## tetragonal Al7YN8 (space group P4/mmm), at 3 GPa
HSE06@PBE results
remark: doubtful: the step to a band edge, which was taken from another method's bands, may not hold here
calculated energy band gap: 1.60 eV

## cubic rubidium hexabromostannate, at 2 GPa
DFT (PBEsol) results
atomic volume: 30.0 Å3/atom

## RbCdBr3 (space group Pm-3m)
DFT (PBEsol) results
atomic volume: 32.5 Å3/atom

## Mg2SnSiO6 (space group R3), +3% biaxial strain in the (0001) plane
DFT (PBE) results
cell length a: 5.239 Å
unit cell dimension c: 13.58 Å
mass density: 4.499 g/cm^3
⟨dNN⟩: 1.925 Å
minimum distance from O to its nearest neighbors: 1.817 Å
largest O–ligand distance in the first coordination shell: 2.186 Å

## titanium ditelluride (TiTe2), atomically thin sheet
DFT (PBE) results
⟨dNN⟩: 2.777 Å
thickness d from the bottommost to the topmost atom: 3.497 Å
cell length a: 3.739 Å
lattice parameter b: 6.480 Å
average distance from the Ti site to its 8 nearest neighbors: 3.019 Å

## orthorhombic Sn4Cu (space group Ccce), +2% (001) biaxial strain
DFT (PBE) results
cell length a: 6.580 Å
lattice parameter b: 12.14 Å
unit cell dimension c: 6.279 Å
mass density: 7.132 g/cm^3
⟨dNN⟩: 2.800 Å
minimum distance from Sn to its nearest neighbors: 2.800 Å

## Cd3ZnHgSeTe4 (space group C222)
DFT (PBE) results
remark: doubtful: the gap is so narrow that the bands may be inverted
electron band mass: 0.03 m_e

## monoclinic NiRuSi2 (space group P2_1)
DFT (PBEsol) results
atomic volume: 11.9 Å3/atom

## bismuth sulfide (Bi2S3), atomically thin sheet
GLLB-SC results
hole conductivity effective mass (directional harmonic mean): 1.099 m_e

## monoclinic NiFeS4 (space group P2/m), ε_[100] = +0.5%, uniaxial
DFT-LDA results
largest S–ligand distance in the first coordination shell: 2.298 Å
avg. transverse strain εT: -0.134 %

## orthorhombic VFe2ScO6 (space group Cmc2_1)
PBE+U results
cell length a: 8.406 Å
lattice parameter b: 10.48 Å
unit cell dimension c: 5.445 Å

## InGaAl2O6 (space group Cm)
HSE06@PBE results
calculated energy band gap: 4.24 eV